First-principles data

Q: What does PBE give for the (100) surface of TiVO4 in Cmmm (6.5 Å film)?
A: The largest single-site spin moment (m_max) is 0.974 μ_B.

Task: estimate the PBEsol result for the neutral H interstitial in calcium difluoride (CaF2) in #139 (under +1.5% of biaxial strain in the (001) plane, 24-atom cell, Ca-rich).
Answer: energy of formation 2.47 eV

Task: estimate the r2SCAN result for the (100) surface of MgHg2Te3 in I-4m2 (6.9 Å film).
Answer: VBM depth below vacuum 5.27 eV

Task: estimate the PBE result for dinickel germanide (Ni2Ge) in #62.
Answer: DOS within ~0.4 eV of EF 0.492 states/eV per atom

Task: estimate the PBEsol result for a Se atom occupying a Cl lattice site in Cd2PCl in #160 (under +2.4% of biaxial strain in the (0001) plane (on the ordered crystal's own axes), 1 in 7) (remark: doubtful).
Answer: length of lattice vector c 20.30 Å and relative change in mean atomic volume 1.040 %

Task: estimate the r2SCAN result for ordered Sn0.125Ge0.875 in #160.
Answer: lattice constant a 4.097 Å and length of lattice vector c 40.20 Å

Task: estimate the PBE result for the Cd2PI(11-20) surface in #156 (8.7 Å film) (remark: doubtful: it includes the strain energy of another functional's geometry).
Answer: E_surf 0.25 J/m²

Q: What does r2SCAN give for an As atom occupying a P lattice site in hexagonal trilithium phosphide in #194 (under +2% of biaxial strain in the (0001) plane, 1 in 18) (remark: doubtful: it includes the strain energy of another functional's geometry)?
A: The energy of substitution is -0.13 eV.

Q: What does r2SCAN+rVV10 give for a P atom occupying a Te lattice site (next to 3 W) in ordered W0.5Mo0.5Te2 in #187 (1 in 16) (remark: doubtful: the moment doesn't fit the electron count, so bands are partly filled on this k-mesh)?
A: The net μ_spin per cell is 0.778 μ_B and the largest single-site spin moment (m_max) is 0.149 μ_B.

Task: estimate the PBEsol result for Al2TiScO6 in #146.
Answer: largest single-site spin moment (m_max) 0.640 μ_B and ΔH_mix relative to ScAlO3 (R3c) and TiAlO3 (R3c) 18.81 meV/atom

Q: What does r2SCAN give for a neutral vacant Rh site in Al2RhLi in #225 (32-atom cell)?
A: The average displacement of first-nearest-neighbor atoms away from the defect site is 0.056 Å and the displacement d_max of the most displaced host atom is 0.056 Å.

Task: estimate the PBE result for a neutral N interstitial in B2 PdAl in Pm-3m (32-atom cell).
Answer: displacement d_max of the most displaced host atom 0.256 Å

Q: What does PBE give for the ordered Ta0.5Nb0.5As0.5P0.5(100) surface in #44 (5.0 Å film)?
A: The DOS within ~0.2 eV of EF is 0.687 states/eV per atom.

Q: What does PBEsol give for a Sb atom occupying a Ge lattice site (site 1 of 3) in ordered Ge0.375Si0.625 in #25 (1 in 12)?
A: The lattice constant a is 3.922 Å, the unit cell dimension b is 3.936 Å, the length of lattice vector c is 11.05 Å, the average distance from the dopant site to its 4 nearest neighbors is 2.593 Å and the relative change in mean atomic volume is 1.087 %.

Task: estimate the HSE06 result for a 2D form of Bi5SbSe9.
Answer: VBM depth below vacuum 6.14 eV

Q: What does LDA give for a Sc atom occupying a Nb lattice site in NbSiC2 in #186 (1 in 8)?
A: The DOS within ~0.4 eV of EF is 0.361 states/eV per atom.

Task: estimate the PBEsol result for a neutral vacant Ge site in ordered Ge0.125Si0.875 in #6 (32-atom cell) (remark: doubtful).
Answer: net μ_spin per cell 0.222 μ_B and largest single-site spin moment (m_max) 0.042 μ_B

Q: What does PBE give for the (010) surface of orthorhombic TiNiSi in Pnma (5.5 Å film)?
A: The E_surf is 2.51 J/m².

Task: estimate the r2SCAN+D3(BJ) result for a 2D form of HfSSe in #12 (2 layers).
Answer: energy of cleavage 0.33 J/m²

Task: estimate the LDA result for a (001) slab of indium metal (In) (about 13 Å thick) (remark: doubtful).
Answer: DOS within ~0.2 eV of EF 0.647 states/eV per atom

Q: What does PBE+D4 give for a Sb atom occupying a Se lattice site (site 3 of 4) in ordered In0.25Ga0.75Se in #156 (under -1% of biaxial strain in the (0001) plane, 6.25% Sb) (remark: doubtful: the moment doesn't fit the electron count, so bands are partly filled on this k-mesh)?
A: The calculated largest eigenvalue gap in the neighborhood of the Fermi level is 0.243 eV and the calculated E_gap (HOMO-LUMO) is 0.000 eV.

Q: What does PBEsol give for GaAl2Li3O6 in #12?
A: The V/N is 8.3 A^3/atom.

Task: estimate the PBEsol result for a (100) film of TiSi (about 7 Å thick, with Zr for the outermost Ti).
Answer: DOS within ~0.2 eV of EF 0.590 states/eV per atom

Q: What does revTPSS give for a sheet of Bi2Sb2S3Te3 in C2/m (1 layer) (remark: doubtful: it includes the strain energy of another functional's geometry)?
A: The formation energy from the elements is -0.22 eV atom⁻¹.

Q: What does optB86b-vdW give for a neutral Ge vacancy in GeS in R3m (32-atom cell, Ge-rich) (remark: doubtful: it includes the strain energy of another functional's geometry)?
A: The energy of formation is 0.58 eV.

Task: estimate the PBE+D3 result for SiCO4 in #20 (remark: doubtful: it includes the strain energy of another functional's geometry).
Answer: formation energy from the elements -1.85 eV atom⁻¹

Task: estimate the MACE-MPA-0 (machine-learned potential) result for the NbCuO3(11-20) surface in #167 (5.1 Å film).
Answer: E_surf 0.44 J/m²

Q: What does PBE give for CuAl in #2?
A: The lattice constant a is 4.116 Å, the unit cell dimension b is 6.385 Å and the length of lattice vector c is 6.390 Å.

Task: estimate the PBEsol result for ordered In0.5Ga0.5P0.5As0.5 in #8.
Answer: As–neighbour distance averaged over the 4 closest atoms 2.540 Å

Task: estimate the PBE result for the ordered Sn0.5Si0.5O2(010) surface in #65 (13.0 Å film).
Answer: VBM depth below vacuum 7.26 eV

Task: estimate the PBE+D3(BJ) result for an Al atom occupying a Zn lattice site in Zn3Hg3Se3Te2S in #157 (1 in 9) (remark: doubtful: it includes the strain energy of another functional's geometry).
Answer: energy of substitution 0.37 eV

Q: What does PBE give for TiBaTe3 in #194?
A: The formation energy from the elements is -1.07 eV atom⁻¹.